First-principles data

LDA predicts that Sn2Ca3BaSb4 in C2 (remark: doubtful: it includes the strain energy of another functional's geometry) has an energy of mixing from Ba2SnSb2 and Ca2SnSb2 in the Immm structure of 22.28 meV/atom.
r2SCAN+SOC predicts that Ga4Pt6CaSr in P6/mmm (remark: doubtful) has a density of states within about 0.4 eV of the Fermi level of 0.246 states/eV per atom.
r2SCAN+SOC predicts that substitutional Ge on the Ir site in L10 IrNb (1 of 16 replaced) has a density of states within about 0.4 eV of the Fermi level of 0.743 states/eV per atom.
r2SCAN predicts that neutral antisite Cu on the Ti sublattice (next to 4 Al and 8 Ti) in AlCuTi4 in P4/mmm (24 atoms/cell) has a mean outward shift of the defect site's first shell of neighbours of -0.052 Å and a largest shift of a host atom of 0.105 Å.
r2SCAN gives the neutral Si self-interstitial in GeSi15 in Pmm2 (supercell of 32 atoms, under silicon-rich conditions) (remark: doubtful) a defect formation energy of 4.24 eV.
PBEsol gives VNbCSn (11-20) in P-6m2 (7.9 Å thick film) a computed band gap of 0.00 eV.
WC gives GeSi2 (110) in I4_1/amd (8.3 Å thick hydrogen-passivated film) a computed smallest direct gap of 1.398 eV.
SevenNet-l3i5 (machine-learned potential) predicts that Lu2Si2O7 in P21/c has a lowest optical phonon at the zone centre (negative if imaginary) of 56.43 cm⁻¹.
PET-OMat-S (machine-learned potential) gives HgCd2SeTe2 in I-4m2 a bulk modulus of 37 GPa.
PET-OMAD-S (machine-learned potential) predicts that Hg2SeTe in I-42m has a volume of 31.6 Å³/atom.
PBEsol gives AuTa8 (110) in I4/mmm (13.6 Å thick film) a work function of 4.88 eV.
mBEEF gives AuNaI3 (010) in C2/m (8.1 Å thick film) an ionization energy of 6.84 eV.
PBEsol predicts that substitutional Au on the Mn site in manganese aluminum in Pm-3m (1 of 16 replaced) has a substitution energy of -0.05 eV.
PBEsol gives Ni2Pt3Y in P6/mmm a density of states within about 0.4 eV of the Fermi level of 0.857 states/eV per atom.
HSE06 predicts that the (100) surface of CdHg4STe4 in Imm2 (9.0 Å film) has a computed smallest direct gap of 1.465 eV.
PBEsol predicts that ZrRb2Br3Cl3 in Fmm2 (remark: doubtful) has a mean electron mass of 1.39 m_e.
MACE-MPA-0 (machine-learned potential) predicts that a neutral Zn vacancy defect (site 4 of 6) in Zn8SSe7 in P1 (supercell size: 32 atoms, reference: pure elements) has a defect formation energy of 2.69 eV.
HSE12s predicts that a free-standing 2D crystal of zinc indium sulfide (remark: doubtful) has an ionization energy of 4.31 eV.
SevenNet-0 (machine-learned potential) predicts that InYSe3 in P2_1/m has a bulk modulus of 18 GPa.
r2SCAN gives the (001) surface of Pd5Se4 in P21/c (10.8 Å film) a work function of 5.33 eV.
r2SCAN+SOC gives substitutional Bi on the Sn site in SnAl5Ba5 in P-6m2 (1 of 4 replaced) (remark: doubtful: it includes the strain energy of another functional's geometry) a substitution energy of -0.85 eV.
LDA gives substitutional Cr on the Zn site in zinc telluride in P6_422 (1 of 12 replaced) a net spin moment of the cell of 4 μB and a largest spin moment on one atom of 4.139 μB.
WC gives In3MgSr (100) in I-4m2 (4.7 Å thick film) a work function of 3.16 eV.
LDA predicts that AlGa3Zr3 in C2/m has a density of states within about 0.4 eV of the Fermi level of 0.518 states/eV per atom.